{"formula": "Ti2B2C", "sg": "R-3m", "xc": "PBE", "D_calc [g/cm3]": 4.66, "energy relative to the most stable decomposition products [meV/atom]": 7, "cohesion energy [eV/atom]": 7.15, "Fermi-level density of states [per eV per atom]": 0.12}
{"formula": "LiScMg2", "sg": "#225", "xc": "r2SCAN", "D_calc [g/cm3]": 1.89, "energy relative to the most stable decomposition products [meV/atom]": 108, "cohesion energy [eV/atom]": 2.20, "Fermi-level density of states [per eV per atom]": 0.72}
{"formula": "Pu2RuAg", "sg": "#123", "xc": "PBE", "D_calc [g/cm3]": 13.33, "energy relative to the most stable decomposition products [meV/atom]": 30, "cohesion energy [eV/atom]": 4.08, "Fermi-level density of states [per eV per atom]": 2.35}
{"formula": "Eu2BiAs", "sg": "#166", "xc": "r2SCAN", "D_calc [g/cm3]": 7.70, "energy relative to the most stable decomposition products [meV/atom]": 73, "cohesion energy [eV/atom]": 3.51, "Fermi-level density of states [per eV per atom]": 1.48}
{"formula": "AgBiO2", "sg": "#15", "xc": "r2SCAN", "D_calc [g/cm3]": 7.95, "energy relative to the most stable decomposition products [meV/atom]": 74, "cohesion energy [eV/atom]": 3.50}
{"formula": "MnFe4", "sg": "R-3m", "xc": "r2SCAN", "D_calc [g/cm3]": 7.33, "energy relative to the most stable decomposition products [meV/atom]": 169, "cohesion energy [eV/atom]": 4.21, "Fermi-level density of states [per eV per atom]": 0.82}
{"formula": "Au2O(BO3)", "sg": "C2/m", "xc": "r2SCAN+rVV10", "D_calc [g/cm3]": 6.71, "energy relative to the most stable decomposition products [meV/atom]": 152, "cohesion energy [eV/atom]": 4.49}
{"formula": "Ba3In2P4", "sg": "C2/c", "xc": "r2SCAN", "D_calc [g/cm3]": 4.65, "energy relative to the most stable decomposition products [meV/atom]": -27, "cohesion energy [eV/atom]": 3.74}
{"formula": "RbFeTe2", "sg": "#22", "xc": "r2SCAN+rVV10", "D_calc [g/cm3]": 4.92, "cohesion energy [eV/atom]": 3.29}
{"formula": "Hf(CN2)2 (hafnium carbodiimide)", "sg": "#15", "xc": "r2SCAN", "D_calc [g/cm3]": 3.76, "energy relative to the most stable decomposition products [meV/atom]": 43, "cohesion energy [eV/atom]": 6.43}
{"formula": "Ba(OH)2·H2O", "sg": "#6", "experiment": "Ba(OH)2(H2O) (phase not stated): density = 3.743 g/cm³ (powder, relative density)", "xc": "r2SCAN+rVV10", "D_calc [g/cm3]": 3.72, "energy relative to the most stable decomposition products [meV/atom]": 56, "cohesion energy [eV/atom]": 4.12}
{"formula": "Na2H2S3O10F2", "sg": "#18", "xc": "r2SCAN+rVV10", "D_calc [g/cm3]": 2.36, "energy relative to the most stable decomposition products [meV/atom]": 19, "cohesion energy [eV/atom]": 4.11}
{"formula": "Rh2Ga", "sg": "Cmmm", "xc": "PBE", "D_calc [g/cm3]": 10.71, "cohesion energy [eV/atom]": 5.04, "Fermi-level density of states [per eV per atom]": 0.92}
{"formula": "Ba2LuPaO6", "sg": "#148", "xc": "r2SCAN", "D_calc [g/cm3]": 7.88, "cohesion energy [eV/atom]": 6.83}
{"formula": "double perovskite Cs2AgFeBr6", "xc": "r2SCAN+rVV10", "D_calc [g/cm3]": 4.92, "cohesion energy [eV/atom]": 3.10}
{"formula": "ScRu5Si4", "sg": "C2/m", "xc": "r2SCAN", "D_calc [g/cm3]": 8.50, "energy relative to the most stable decomposition products [meV/atom]": -5, "cohesion energy [eV/atom]": 6.17, "Fermi-level density of states [per eV per atom]": 0.15}